With r2SCAN, we obtain for Ta₂VSe₄ (space group C2/m, #12) a magnitude of the spin contribution to the vanadium magnetic moment in the presence of SOC of 2.18 μB.
With r2SCAN+rVV10, we obtain for K₃CePu₃Se₈ (space group R3̄m, #166) a magnitude of the spin contribution to the cerium magnetic moment in the presence of SOC of 0.65 μB, a magnitude of the spin contribution to the plutonium magnetic moment in the presence of SOC of 4.52 μB and a total spin magnetization with SOC of 14.56 μB per formula unit.
Calculations on TlTiVF₆ (space group C2/c, #15) with r2SCAN+U yield a magnitude of the spin contribution to the titanium magnetic moment in the presence of SOC of 0.73 μB and a magnitude of the spin contribution to the vanadium magnetic moment in the presence of SOC of 2.27 μB.
Calculations on AlTaVO₆ (space group P4₂nm, #102) with r2SCAN+U yield a magnitude of the spin contribution to the vanadium magnetic moment in the presence of SOC of 0.82 μB.
With r2SCAN, we obtain for Mg₄HfAg₅ (space group P4/mmm, #123) a magnitude of the spin contribution to the hafnium magnetic moment in the presence of SOC of 0.36 μB and a total spin magnetization with SOC of 0.57 μB per formula unit.
Calculations on Cs₃Rb₂PuF₉ (space group P3̄m1, #164) with r2SCAN yield a magnitude of the spin contribution to the plutonium magnetic moment in the presence of SOC of 3.34 μB and a total spin magnetization with SOC of 3.84 μB per formula unit.
Calculations on Tl3Co2Cl8 (space group C2/m) with r2SCAN+U+rVV10 yield a magnitude of the spin contribution to the cobalt magnetic moment in the presence of SOC of 2.65 μB.
Calculations on LiWF₅ (space group C2/c, #15) with r2SCAN+U yield a magnitude of the spin contribution to the tungsten magnetic moment in the presence of SOC of 0.89 μB.
Calculations on Rh₂Pt₈Ag (space group C2/m, #12) with r2SCAN yield a magnitude of the spin contribution to the rhodium magnetic moment in the presence of SOC of 0.77 μB, a magnitude of the spin contribution to the platinum magnetic moment in the presence of SOC of 0.21 μB and a total spin magnetization with SOC of 3.14 μB per formula unit.
Calculations on Fe₂SnSb₂ (space group C2/c, #15) with r2SCAN yield a magnitude of the spin contribution to the iron magnetic moment in the presence of SOC of 2.49 μB.
Calculations on Rb₂Np₃RuO₁₂ (space group P1̄, #2) with r2SCAN+U yield a magnitude of the spin contribution to the ruthenium magnetic moment in the presence of SOC of 1.03 μB and a total spin magnetization with SOC of 2.92 μB per formula unit.
Calculations on AgTa₂F₁₂ (space group P1̄, #2) with r2SCAN+rVV10 yield a magnitude of the spin contribution to the silver magnetic moment in the presence of SOC of 0.62 μB and a total spin magnetization with SOC of 0.99 μB per formula unit.